Computed values

- tetragonal MgPt<sub>2</sub>Sc<sub>2</sub> (space group P4/mbm): r²SCAN ΔH<sub>f</sub> -1.08 eV per atom
- CsCl-type MnNi: r²SCAN interband part of Im ε(ω) at a photon energy of 3 eV 10, interband part of Im ε(ω) at a photon energy of 5 eV 7.5
- Hf6ZrIn (space group Amm2): r²SCAN DOS(E<sub>F</sub>) (with SOC) 0.82 per eV per atom
- orthorhombic AgF<sub>8</sub>Na<sub>2</sub>Ti (space group Cmmm): r²SCAN m<sub>e</sub>*[100] 18 mₑ, effective electron mass in the c direction 24 mₑ